## Ni2GeSi [P21/m]
r2SCAN results
superconducting Tc (mu* = 0.10): 0.00 K
superconducting Tc (mu* = 0.16): 0.00 K

## CaNi2Zn3 [P6/mmm]
r2SCAN results
superconducting Tc (mu* = 0.10): 0.17 K
superconducting Tc (mu* = 0.16): 0.00 K

## B20 NiSi
r2SCAN results
superconducting Tc (mu* = 0.10): 0.00 K
superconducting Tc (mu* = 0.16): 0.00 K

## La2MgCu2 [P4/mbm]
r2SCAN results
superconducting Tc (mu* = 0.10): 4.1 K
superconducting Tc (mu* = 0.16): 2.3 K